Computed values

* thermal ALD of Ru on Ru(0001) from Ru(tmm)(CO)3, then HCHO, doses: 10 Pa for 2 s then 100 Pa for 10 s, with 5 s purges, tmm: trimethylenemethane: a mean-field microkinetic model on rev-vdW-DF2 (worse than guessing on published processes) (remark: this model missed its lab check; the model has no sink for the precursor's carbon, so any that stays limits growth; no growth of Ru, with solid C favoured; that may be false, as this functional puts deposition too far uphill; not yet steady) net Ru GPC at 100 °C 0.030 atoms/nm², net Ru GPC at 200 °C 0.088 atoms/nm²
* thermally driven ALD of RuSi (pulse order: RuCl4, SiH2I2) on the CsCl-type RuSi(110) surface terminated by ruthenium and silicon, doses: 10 Pa for 2 s then 100 Pa for 10 s, with 5 s purges: a mean-field microkinetic model on optB88-vdW//rev-vdW-DF2 (worse than guessing on published processes) (remark: this model missed its lab check; growth from the precursor alone may be false; some by-products' volatility is assumed; self-limited growth, off the film's composition) net Ru GPC at 100 °C 4.6 atoms/nm², net Si GPC at 100 °C 7.0 atoms/nm², net Ru GPC at 200 °C 7.3 atoms/nm², net Si GPC at 200 °C 11 atoms/nm²